Calculated properties

(001)-oriented polar orthorhombic ZrO₂ (space group Pca2_1) between short-circuited nitrogen-terminated ZrN(111) electrodes, 8 cation planes thick, rock-salt ZrN strained to fit the film, single domain, polarization counted from cubic fluorite, planes counted from the interface that the polarization points away from | r2SCAN+rVV10 (remark: not checked against measurements; the electrode is strained by up to 6.2%; an electrode reconstructed; an interface reacted) | LDOS at E_F (cation plane 1): 0.00023 per eV per cation | LDOS at E_F (cation plane 2): 1.5e-05 per eV per cation | LDOS at E_F (cation plane 3): 1.2e-06 per eV per cation | LDOS at E_F (cation plane 4): 2.7e-07 per eV per cation | LDOS at E_F (cation plane 5): 2.9e-06 per eV per cation | LDOS at E_F (cation plane 6): 3.4e-05 per eV per cation
orthorhombic (Pca2_1) Hf₀.₅Zr₀.₅O₂(001) ferroelectric capacitor with W(110) electrodes at zero bias, 8 cation planes thick, ordered alloy, bcc W strained to fit the film, single domain, polarization counted from cubic fluorite, with Ge in place of all the outermost cations at its top interface, polarized away from the top interface, planes counted from the interface that the polarization points away from | r2SCAN+rVV10 (remark: not checked against measurements; an interface reacted) | LDOS at E_F (cation plane 1): 0.053 per eV per cation | LDOS at E_F (cation plane 2): 0.0040 per eV per cation | LDOS at E_F (cation plane 3): 0.00053 per eV per cation | LDOS at E_F (cation plane 4): 3.6e-05 per eV per cation | LDOS at E_F (cation plane 5): 5e-05 per eV per cation | LDOS at E_F (cation plane 6): 0.00062 per eV per cation
a shorted capacitor of wurtzite AlN (0001) between O-ended RuO2(101) electrodes, 8 cation planes thick, rutile RuO2 strained to fit the film, single domain, polarized from bottom to top, with one N moved from the film's outermost layer into the electrode at the bottom interface, one per 50 Å², neutral cell, planes counted from the interface that the polarization points away from | r2SCAN+rVV10 (remark: not checked against measurements; an electrode reconstructed; the vacancy moved or changed its form; the defect may be spread over several sites) | LDOS at E_F (cation plane 1): 0.012 per eV per cation | LDOS at E_F (cation plane 2): 0.0010 per eV per cation | LDOS at E_F (cation plane 3): 0.00016 per eV per cation | LDOS at E_F (cation plane 4): 2.6e-05 per eV per cation | LDOS at E_F (cation plane 5): 3.6e-05 per eV per cation | LDOS at E_F (cation plane 6): 0.00023 per eV per cation